Calculated properties

We ran r2SCAN molecular dynamics on the Si PKA in Si$_{3}$N$_{4}$ (silicon nitride) (β-Si$_{3}$N$_{4}$ structure, PKA coordinated by 4 N, 182-atom supercell, 0 K, recoil direction ~3° from [0001] and 31° from the direction to a bonded neighbor, impact parameter 0.1 Å with the Si atom 2.9 Å ahead) and found that its maximum PKA displacement at a recoil energy of 42.8 eV is 2.30 Å, its maximum PKA displacement at a recoil energy of 51.4 eV is 2.37 Å, its maximum PKA displacement at a recoil energy of 61.6 eV is 2.44 Å, its maximum PKA displacement at a recoil energy of 74 eV is 2.53 Å, its maximum PKA displacement at a recoil energy of 88.7 eV is 2.63 Å and its maximum PKA displacement at a recoil energy of 97.2 eV is 2.69 Å.